formula	system	method	remark	change in atomic-sphere s occupancy Δns (same atom, with the defect minus without)
amorphous In-Zn-O with In:Zn = 1:3	Zn atom (with a share of the trapped electrons; neighbours O at 1.97, 2.04 and 2.36 Å; nearest metal Zn at 2.51 Å; 1.59 Å from the defect) at an O vacancy with one H 2.2 Å away (charge -1; as H on metal; the missing O was bonded to 1 In and 3 Zn; the metals nearest to the vacant site are Zn at 1.6 Å, In at 1.9 Å, Zn at 2.1 Å, Zn at 2.2 Å and Zn at 3.2 Å)	r2SCAN	a learned potential made the glass; the structure isn't a minimum in HSE06; it may ionize in a larger cell; metals trap two of the electrons, and in HSE06 such forms are almost never as stable as charge +1	0.05